{"formula": "cesium sodium telluride (CsNaTe)", "sg": "P4/nmm", "xc": "rev-vdW-DF2", "total magnetic moment per atom [μ_B/atom]": 0.00}
{"formula": "lithium beryllium oxide (Li6BeO4)", "sg": "Fd-3m", "xc": "r2SCAN meta-GGA", "total magnetic moment per atom [μ_B/atom]": 0.00}
{"formula": "rubidium iron selenide (RbFeSe2)", "sg": "I-4m2", "xc": "r2SCAN+rVV10", "total magnetic moment per atom [μ_B/atom]": 0.00}
{"formula": "cesium titanium tungsten oxide (Cs2TiW3O12)", "sg": "Cm", "xc": "HSE06 hybrid DFT", "total magnetic moment per atom [μ_B/atom]": 0.00}
{"formula": "PaReO6", "sg": "R-3", "xc": "r2SCAN meta-GGA", "total magnetic moment per atom [μ_B/atom]": 0.00}
{"formula": "platinum germanide (Pt2Ge)", "sg": "Fm-3m", "xc": "r2SCAN meta-GGA", "total magnetic moment per atom [μ_B/atom]": 0.00}
{"formula": "ScRh4Ir", "sg": "C2/m", "xc": "r2SCAN meta-GGA", "total magnetic moment per atom [μ_B/atom]": 0.00}
{"formula": "cubic perovskite NaMoO3", "xc": "r2SCAN+rVV10", "remark": "the magnetic order is undecided", "total magnetic moment per atom [μ_B/atom]": 0.03}
{"formula": "CaCu5-type YCu5", "sg": "P6/mmm", "xc": "r2SCAN meta-GGA", "total magnetic moment per atom [μ_B/atom]": 0.00}
{"formula": "Lu2MgSe4", "sg": "P2/m", "xc": "r2SCAN+rVV10", "total magnetic moment per atom [μ_B/atom]": 0.00}
{"formula": "thorium tin oxide (Th2SnO2)", "sg": "I4/mmm", "xc": "DFT (PBEsol)", "total magnetic moment per atom [μ_B/atom]": 0.00}
{"formula": "gersdorffite-P213 (nickel arsenic sulfide)", "xc": "r2SCAN meta-GGA", "remark": "the magnetic order is undecided", "total magnetic moment per atom [μ_B/atom]": 0.13}